gas-phase dissociative ionization e⁻ + ZrMe3 → ZrMe2 + CH3⁺ + 2 e⁻ | B2GP-PLYP-D3(BJ)//ωB97X-D3(BJ) (remark: not checked against measurements; a ground state's spin is unsure) | thermochemical threshold energy at 0 K 12.94 eV
gas-phase dissociative ionization e⁻ + Ru(chd)(CO)3 → Ru(CO)3 + chd⁺ + 2 e⁻, chd: 1,3-cyclohexadiene | B2GP-PLYP-D3(BJ)//ωB97X-D3(BJ) (remark: not checked against measurements) | thermochemical threshold energy at 0 K 11.00 eV
Cl-atom loss on electron ionization of gaseous TiCl<sub>3</sub>(OSiH<sub>3</sub>) (products: TiCl<sub>2</sub>(OSiH<sub>3</sub>)⁺ + Cl + 2 e⁻) | CCSD(T)//ωB97X-D3(BJ) (remark: not checked against measurements; some of this molecule's thresholds have a large triples correction) | thermochemical threshold energy at 0 K 12.29 eV
the gas-phase dissociative electron attachment e⁻ + Rh(MeCp)(CO)2 → Rh(CO)2 + MeCp⁻ | r2SCAN-D4//ωB97X-D3(BJ) (remark: not checked against measurements) | thermochemical threshold energy at 0 K 2.17 eV
gas-phase dissociative electron attachment e⁻ + TaF5(SMe2) → TaF4(SMe2)⁻ (as loosely held pieces) + F | ωB97M-V//ωB97X-D3(BJ) (remark: not checked against measurements) | thermochemical threshold energy at 0 K 4.70 eV
Cl-atom loss on electron ionization of gaseous IrOCl<sub>4</sub> (products: IrOCl<sub>3</sub>⁺ + Cl + 2 e⁻) | ωB97M-V//ωB97X-D3(BJ) (remark: not checked against measurements) | thermochemical threshold energy at 0 K 11.42 eV
gas-phase dissociative ionization e⁻ + ZrCl3(OMe) → ZrCl3⁺ + OCH3 + 2 e⁻ | ωB97M-V//ωB97X-D3(BJ) (remark: not checked against measurements) | thermochemical threshold energy at 0 K 12.83 eV
the gas-phase dissociative ionization e⁻ + Ta(O)H2 → TaH2 + O⁺ + 2 e⁻ | B2GP-PLYP-D3(BJ)//ωB97X-D3(BJ) (remark: not checked against measurements; a ground state's spin is unsure) | thermochemical threshold energy at 0 K 22.37 eV
the gas-phase dissociative electron attachment e⁻ + Ti(NH2)(NMe2) → Ti(NMe2) + NH2⁻ | PBE0-D3(BJ)//ωB97X-D3(BJ) (remark: not checked against measurements; a structure keeps a stray imaginary mode; a ground state's spin is unsure) | thermochemical threshold energy at 0 K 3.43 eV
dissociative attachment process e + Si<sub>2</sub>H<sub>6</sub> → SiH<sub>3</sub> + SiH<sub>3</sub>⁻ in the gas phase | B2GP-PLYP-D3(BJ)//ωB97X-D3(BJ) (remark: not checked against measurements) | thermochemical threshold energy at 0 K 1.96 eV
ion-pair dissociation of gaseous CrBr into Cr⁺ and Br⁻ by electron impact | CCSD(T)//ωB97X-D3(BJ) (remark: not checked against measurements) | thermochemical threshold energy at 0 K 6.83 eV
dipolar dissociation (DD) channel e⁻ + IrCl2Br2 → Br⁻ + [IrCl2Br]⁺ + e⁻ (gas phase) | r2SCAN-D4//ωB97X-D3(BJ) (remark: not checked against measurements; a ground state's spin is unsure) | thermochemical threshold energy at 0 K 7.76 eV